Interstitial N next to a vacancy of Re in Al6Re [Cmcm] was studied in RPBE (remark: not checked against measurements), where its ΔE_f relative to the most stable N site (Al-rich limit set by E_f = 0 for a native defect) equals 0.00 eV, its ΔE_f relative to the most stable N site (Re-rich limit set by E_f = 0 for a native defect) equals 2.38 eV and its ΔE_f relative to the most stable N site (midpoint chemical potentials) equals 1.11 eV.

Within r2SCAN on HSE06 geometries, a chromium atom occupying an aluminum lattice site in wurtzite AlN [P63mc] (charge +2, spin 1/2, about Cs symmetry, nucleus: N with 1 Cr at 1.80 Å and 3 Al at 1.97 to 1.99 Å, 1.8 Å from the atom with the most spin, mean of 2 alike) (remark: in a test radical the isotropic part was over 25% off the all-electron value) is found to have an isotropic ¹⁴N hfcc of -3.33 MHz and a ¹⁴N dipolar HFCC A_dip (A∥ = A_iso + 2A_dip) of 2.42 MHz.

An O atom (bonded to 1 Ga and 3 Zn; 3.64 Å from the defect) at interstitial H (charge -1; as a hydroxyl; nearest metals Zn at 2.4 Å, Zn at 2.4 Å, Zn at 2.6 Å, Zn at 2.7 Å and Zn at 3.2 Å) in amorphous ternary oxide containing gallium and zinc in a mole ratio of 1 to 1 was studied in HSE06 on r2SCAN geometries (remark: such values missed their lab check; a learned potential made the glass; metals trap two of the electrons; includes a lasting rearrangement of the glass; the sign means little, as η is near 1), where its ¹⁷O quadrupolar coupling constant C_Q equals 2.49 MHz.

The etch step *GaCl2 + Cl2(g) → *GaCl2-Cl + Cl (on 1 P), where Cl is shared with Ga (Cl2 splitting its Cl-Cl bond; once the site has reacted with 2 Cl2) on clean GaP(110) surface (1.25 nm² cell) was studied in transition-state theory on r2SCAN+rVV10 (remark: not checked against measurements; a barrierless path may exist; a higher saddle may lie on the way; a lower path may exist; the molecule first splits at other atoms; the saddle covers only a later part of the step), where its lg(k/s⁻¹) for surmounting the energy barrier from the path's initial geometry at 25 °C equals 6.5, its lg(k/s⁻¹) for surmounting the energy barrier from the path's initial geometry at 250 °C equals 9.1 and its lg(k/s⁻¹) for surmounting the energy barrier from the path's initial geometry at 600 °C equals 10.5.

the Mo(N(CH3)2)3(SiH3) + SiH3N(CH3)2 product channel of the gas-phase Mo(N(CH3)2)4 + Si2H6 reaction was studied in PW6B95-D3(BJ)//ωB97X-D3(BJ) (remark: not checked against measurements), where its enthalpic barrier at 298 K from infinitely separated reactants along the singlet reaction path equals 46.4 kJ mol⁻¹.

gaseous Nb(OMe) (name: methoxoniobium) was studied in binary-encounter-Bethe (BEB) theory on G0W0 levels//ωB97X-D3(BJ) (remark: not checked against measurements), where its maximum total electron ionization cross section σ_max equals 12.2 Å² and its electron energy at the ionization cross section maximum equals 66 eV.

the gas-phase dissociation MgPhCl → MgCl + Ph was studied in B2GP-PLYP-D3(BJ)//ωB97X-D3(BJ) (remark: not checked against measurements), where its energy required to break the bond at T = 0 K equals 3.11 eV.

diffusion of the pair of substitutional Cl and a vacancy on Al sites along the Σ3 (112)[1-10] symmetric tilt grain boundary in L12 Al3Sc was studied in DFT-PBEsol (remark: not checked against measurements), where its segregation energy referenced to the identical defect in bulk Al3Sc (negative values favor segregation) equals -1.53 eV.

an interstitial Ge atom in hydrogenated amorphous silicon containing 10 at.% hydrogen (charge 0, mean over cells) was studied in PBEsol on r2SCAN geometries (remark: not checked against measurements; a learned potential made the glass; a saddle is unconfirmed; may be too low, as a lower state was found), where its migration barrier over 10 Å from the lowest-energy site equals 2.16 eV.

The band of the bend of OH bonded to Ga and In (the 4th highest in wavenumber of 4 such; one mode per cell) at the reacting site before the step O-H* + O-AlCl2* → (O)2AlCl* + HCl (earlier: AlCl3 monomer binds at O-H and loses Cl as HCl) on amorphous InGaZnO4 slab bearing 6.9 OH per square nanometer of surface (1.2 nm² cell) was studied in r2SCAN+rVV10 (remark: not checked against measurements; one small patch, and a learned potential made the glass; other bonds also changed, which the equation doesn't show), where its IR intensity per cell from the dynamic dipole normal to the surface equals 1.2 km/mol.

Within DFT-HSE06, a nitrogen–sulfur defect pair (N_{O}–S_{O}) in monoclinic Ga2O3 (in its lowest form at each charge) (remark: not checked against measurements) is found to have a ΔE_f (q = -1, E_F = E_VBM) at a hydrostatic volume change ΔV/V_0 = -1.5% of 244 meV, a ΔE_f (q = -1, E_F = E_VBM) at a hydrostatic volume change ΔV/V_0 = +1.5% of -236 meV, a strain-induced shift in formation energy under -2% in-plane biaxial strain on (001), q = -1, E_F = E_VBM of 343 meV, a strain-induced shift in formation energy under +2% in-plane biaxial strain on (001), q = -1, E_F = E_VBM of -409 meV, a formation energy relative to the unstrained crystal at -1% strain under [100] uniaxial stress, charge -1, Fermi energy at the valence band edge of 27 meV and a formation energy relative to the unstrained crystal at +1% strain under [100] uniaxial stress, charge -1, Fermi energy at the valence band edge of -29 meV.

Within r2SCAN+rVV10, the band of the bend of CH bonded to two C and Hf (mixed with the C-C stretch of CH bonded to two C and Hf; the 3rd highest in wavenumber of 6 such; 4 modes per cell) at the reacting site before the step O-Hf(C5H5)2Cl* + H2O → O-Hf(C5H5)2(OH)* + HCl (earlier: HfCp2Cl2 binds at O-H and loses Cl as HCl) on hydroxylated (101) face of α-cristobalite SiO2 with 4.9 OH nm⁻² present as single silanols (1.6 nm² cell) (remark: not checked against measurements) is found to have an IR intensity per cell from the dynamic dipole normal to the surface of 2.2 km/mol.